[DFT-r2SCAN] Hf₂Nb₅Tc(021) [Pmm2]: γ_surf = 2.31 J m⁻²
[G0W0 with spin-orbit coupling] Ba3Be4Si4B4O21 [Pmn21]: calculated Eg = 9.04 eV
[DFT-r2SCAN] HgCd₂ZnSb₄ [P2₁], temperature: 300: maximum directional lattice thermal conductivity at 300 K from the Boltzmann transport equation with r2SCAN = 0.34 W m⁻¹ K⁻¹, direction-averaged phonon thermal conductivity of the isotopically pure crystal at 300 K from the Boltzmann transport equation with r2SCAN = 0.33 W m⁻¹ K⁻¹, τ_4ph⁻¹/τ_tot⁻¹ for heat-carrying modes (r2SCAN-BTE, T = 300 K) = 28.3 %, phonon mean-free-path at a normalised accumulated thermal conductivity of 0.5 at 300 K (Peierls–Boltzmann equation, r²SCAN) = 11.0 nm, r2SCAN-BTE κl ∥ a at 300 K = 0.34 W m⁻¹ K⁻¹, b-axis lattice thermal conductivity at 300 K from the Boltzmann transport equation with r2SCAN = 0.33 W m⁻¹ K⁻¹
[DFT-r2SCAN] Hf₄ZrAl₃C₇ [P3m1]: ρ = 8.84 g/cm^3, E_hull (compound itself excluded from the hull) = 21 meV/atom
[Boltzmann equation in the hybrid HSE06] chalcopyrite-type LiPN₂, temperature: 300: direction-averaged lattice thermal conductivity κ_lat at 300 K from the HSE06 phonon BTE = 44.04 W m⁻¹ K⁻¹, κL along the lowest-κL direction (HSE06, 300 K) = 42.0 W m⁻¹ K⁻¹, κL,max/κL,min at 300 K (HSE06, BTE) = 1.16, HSE06 mean relative line width of the phonon modes at 300 K from the Peierls-Boltzmann equation = 0.52 %, relative weight of the Wigner coherence term in κ_lat at 300 K (BTE with the HSE06 hybrid functional) = 0.92 %
[r2SCAN's bands fitted to HSE06's (with spin-orbit coupling)] Pb4AsP3 [R-3]: bandgap of the input band structure (HSE06 with SOC) = 1.29 eV
[DFT-r2SCAN] CaNb₄O₈ [Cm]: volume per atom = 12.3 Å³ per atom
[DFT-r2SCAN] Sr₂La₃C₁₀ [I4/mmm]: magnetic moment = 0.00 μB/atom
[DFT-r2SCAN] RuIrSb₅Te [C2/m]: volume per atom = 25.4 Å³ per atom
[r2SCANh] Cs₂CdBeAu₂Te₄ [C222]: magnetic moment = 0.00 μB/atom
[r2SCAN+U] CuHgO2 [P21/c]: ΔHf = -0.60 eV/atom
[DFT-r2SCAN] CsAl₂I₆F [Pa3̄]: volume per atom = 47.4 Å³ per atom
[r2SCAN with independent particles and HSE06's gap, where absorption reaches 1 per μm] CsZr2Ti3NbO13 [P-1], gap: HSE06, wavelength: 589, thickness: 500: photon energy at which the absorption coefficient reaches 1 μm⁻¹ = 5.12 eV
[optB86b-vdW] 2H-WSe₂: ρ = 9.01 g/cm^3, E_hull (compound itself excluded from the hull) = 8 meV/atom; vs experiment: density = 9 g/cm³ (hexagonal)
[DFT-r2SCAN] rock-salt LiCl [Fm3̄m]: shear modulus G = 24 GPa, Young's modulus E = 58 GPa; vs experiment: shear modulus = 19.26 GPa (rock salt, 295 K, Hill average of measured single-crystal constants, ultrasonic pulse), Young's modulus = 47.97 GPa (NaCl structure, polycrystal, 298 K, Voigt-Reuss-Hill average of single-crystal constants, from single-crystal elastic constants)
[r2SCAN+rVV10] LiPtTe [F4̄3m]: shear modulus G = 25 GPa, Young's modulus E = 69 GPa